{"compound": "zincblende AlAs", "system": "defect pair of a Be-for-Al substitution and a Te-for-As substitution, charge 0, atom: Be with 3 As at 2.27 Å and 1 Te at 2.54 Å, part of the defect", "method": "r²SCAN", "Bader charge of Be (ground state) [e]": 1.53}
{"compound": "NiSi", "space_group": "Pnma", "system": "Be diffusing by the vacancy mechanism, on Si's site, paired with a vacancy of Si, axes b < a < c", "method": "r²SCAN", "Bader charge of Be (at the transition state) [e]": 1.53, "magnetic moment of Be (at the transition state) [μB]": 0, "relaxation volume (at the transition state) [Å³]": -5.2, "shortest Be-Ni distance (at the transition state) [Å]": 2.05, "shortest Be-Si distance (at the transition state) [Å]": 2.15}
{"compound": "TiB2", "space_group": "P6/mmm", "system": "Be migration by the vacancy mechanism, on Ti's site, paired with a vacancy of Ti", "method": "r²SCAN", "Bader charge of Be (at the transition state) [e]": 1.58, "magnetic moment of Be (at the transition state) [μB]": 0, "relaxation volume (at the transition state) [Å³]": 1.9, "shortest Be-B distance (at the transition state) [Å]": 1.99, "shortest Be-Ti distance (at the transition state) [Å]": 2.52}